Calculated properties

crystal & space group & case & theory & remark & ionization energy [eV] \\
\hline
BaCaSn(010) surface & Pnma & 7.9 Å slab & DFT (r2SCAN) & - & 3.1 \\
AcITl & - & freestanding sheet & BEEF-vdW & - & 4.2 \\
LiO$_2$RbZn(110) surface & C2/m & 12.7 Å slab & DFT (r2SCAN) & - & 3.4 \\
BrLuO & R-3m & freestanding sheet, 2-layer slab & MS0 & - & 7.5 \\
Cs$_3$FH$_2$(100) surface & I4/mmm & 10.8 Å slab & DFT (PBEsol) & - & 2.8 \\
HSe$_2$V & - & neutral H vacancy (Vac$_{\mathrm{H}}$) in a sheet, supercell of 48 atoms & HISS & - & 6.6 \\
BrIPb(010) surface & Pnma & 11.2 Å slab & rMS-RPBEl & - & 6.5 \\
MgZnO2 & P4/nmm & (100) surface, 9.0 Å film & DFT-LDA & - & 5.0 \\
AgSSb(100) surface & Pnma & 18.5 Å slab & DFT (PBEsol) & - & 4.6 \\
NaGaO2 & - & (010) film, about 7 Å thick & DFT (r2SCAN) & - & 6.0 \\
Pb4SnSeTe4 & I4mm & (110) surface, 12.7 Å film & hybrid DFT (HSE06) & - & 4.5 \\
ZrTiO4 & C2/m & (001) surface, 21.7 Å film & WC & - & 6.2 \\
H$_4$IP & P4/nmm & freestanding sheet, 1L & rVV10 & - & 6.2 \\
ordered WS$_{1.5}$Te$_{0.5}$ & P2/m & freestanding sheet, 1L & TASK & doubtful & 4.8 \\
K5AuP2 & R-3m & (11-20) surface, 8.3 Å film & hybrid DFT (HSE06) & - & 2.6 \\
ordered AlAs$_{0.5}$Sb$_{0.5}$(11-20) surface & P3m1 & 6.3 Å slab & hybrid DFT (HSE06) & - & 5.6 \\
Hf$_3$S$_4$Se$_6$Ti$_2$ & - & freestanding sheet & HISS & - & 6.4 \\
BIn$_2$P$_3$(100) surface & I-4m2 & 7.5 Å slab & mTASK & - & 4.5 \\
AgGeInO$_4$(100) surface & I-4 & 8.1 Å slab & DFT-LDA & - & 7.2 \\
Mg3V2O8 & R-3m & (0001) surface, 9.1 Å film & TASK & - & 7.1 \\
AcHO(110) surface & F-43m & 10.3 Å slab & hybrid DFT (HSE06) & - & 4.8 \\
HfO$_6$SnSr$_2$(100) surface & I4/m & 5.7 Å slab & DFT-LDA & - & 5.4 \\
ordered PbSe$_{0.8}$Te$_{0.2}$(001) surface & I4/mmm & 15.4 Å slab & DFT (r2SCAN) & - & 4.4 \\
Ga2SeS & P2/m & sheet, 2 layers & MS0 & - & 5.8 \\
AlGaSe$_4$Sr(100) surface & P4/nbm & 11.5 Å slab & DFT (r2SCAN) & - & 6.3 \\
Ce$_2$HLiO$_3$(100) surface & Immm & 6.9 Å slab & hybrid DFT (HSE06) & - & 2.0 \\
InGa2As2Sb & I-4m2 & (100) surface, 10.5 Å film & optPBE-vdW & - & 4.8 \\
Be$_2$HgSe$_4$Zn(010) surface & Cm & 9.7 Å slab & HISS+SOC & - & 6.4 \\
Cu2Ge3O8 & C2/m & (100) surface, 14.4 Å film & r2SCAN+D3(BJ) & not the ground state & 6.1 \\
KGeF3 & - & (100) film, about 14 Å thick (on the ordered crystal's own axes), with Na for the outermost K & DFT (PBEsol) & - & 6.0 \\
Cl$_3$HgTl(010) surface & Pnma & 6.4 Å slab & DFT (PBEsol) & - & 6.9 \\
HfSe$_4$Te & - & freestanding sheet & optPBE-vdW & - & 5.8 \\